Computed values

At the DFT (PBEsol) level, Cu2Co [No. 225] shows a net spin moment of 0.54 μ_B/atom. At the DFT (r2SCAN) level, a (100)-oriented AlFe3 surface [No. 139] (4.0 Å film) shows a net spin moment of 1.88 μ_B/atom. According to HSE03, Li5RuO4 [C2/m] has a net spin moment of 0.30 μ_B/atom. At the hybrid DFT (HSE06) level, Ga2MnO4 [No. 12] (remark: not the ground state) shows a net spin moment of 0.71 μ_B/atom. According to hybrid DFT (HSE06), MnCsBr3 [No. 194] (remark: not the ground state) has a net spin moment of 1.00 μ_B/atom. At the hybrid DFT (HSE06) level, Pt2Pd2Fe [No. 8] shows a net spin moment of 1.01 μ_B/atom. At the DFT (PBEsol) level, a (100)-oriented AlNi4 surface [No. 74] (7.6 Å film) shows a net spin moment of 0.13 μ_B/atom. According to DFT (r2SCAN), a (110)-oriented Pt5Co3Fe2 surface [No. 123] (7.6 Å film) has a net spin moment of 1.48 μ_B/atom. According to DFT (PBEsol), FeRu4Co4Ni [P4/m] (remark: doubtful) has a net spin moment of 0.84 μ_B/atom. At the DFT (PBEsol) level, the (100) surface of FePd2Cu [I4/mmm] (7.8 Å film) shows a net spin moment of 0.97 μ_B/atom. At the hybrid DFT (HSE06) level, Al3Ir2Mn [No. 123] shows a net spin moment of 0.54 μ_B/atom. At the DFT (LDA) level, the (110) surface of MgNiN [P4/mmm] (13.2 Å film) shows a net spin moment of 0.01 μ_B/atom.